Simulation summary

| compound | symmetry | system | functional | remark | result | measured |
|---|---|---|---|---|---|---|
| RbK2Cu3P2 | R-3m | +2.25% uniaxial strain along [11-20] | r2SCAN meta-GGA | - | hole eff. mass (directional harmonic avg.) 0.829 m0; energy relative to the unstrained structure 1.085 meV/atom; tension-positive uniaxial stress 0.642 GPa | - |
| moganite (silica) | - | uniaxial [100] strain of -1.5% | DFT (PBEsol) | - | hole eff. mass (directional harmonic avg.) 2.968 m0; energy relative to the unstrained structure 0.892 meV/atom; tension-positive uniaxial stress -1.077 GPa | - |
| Mg8SeTe7 | Pmm2 | +4.5% uniaxial strain along [010] | SCAN | - | electron band mass 0.22 m0 | - |
| C5Si4Ti | R3m | - | r2SCAN meta-GGA | - | V/N 10.9 Å³ per atom | - |
| AlKO4Si | I-4 | biaxially strained by -0.5% in the (001) plane | optB88-vdW | - | computed band gap 4.65 eV | - |
| CoFeSe3 | Cmc2_1 | - | DFT (PBEsol) | - | V/N 15.3 Å³ per atom | - |
| Ba5Mg | C2/m | - | DFT (PBEsol) | - | formation energy from the elements 0.00 eV/atom | - |
| Co5Ni3PdPt | Amm2 | - | HSE12s | - | total magnetic moment per atom 1.41 μ_B/atom | - |
| Rh2MnIn | P4/mmm | - | DFT (PBEsol) | - | total magnetic moment per atom 1.07 μ_B/atom | - |
| silicon carbide | P-3m1 | - | r2SCAN meta-GGA | doubtful | computed band gap 1.53 eV | SiC (6H): band gap = 3.0 eV (approximate value) |
| FeGa4Ir3 | Im-3m | - | PET-OMat-S (machine-learned potential) | - | vL (polycrystal) 4.806 km s⁻¹; vt (polycrystal) 2.454 km s⁻¹; elastic-constant Debye temperature TD 341.5 K | - |
| BaRb2S4Zn2 | P-1 | ordered P-1 structure with 50% unlike-atom pairs | r2SCAN meta-GGA | - | formation energy from the elements -1.41 eV/atom | - |